DFT results

compound & symmetry & case & theory & energy relative to the unstrained cell [meV/atom] & mean in-plane stress, positive in tension [GPa] \\
\hline
Sc$_{3}$In$_{2}$N$_{5}$ & R-3m & biaxially strained by -2.4% in the (0001) plane & PET-OMAD-S (machine-learned potential) & 18.98 & -11.04 \\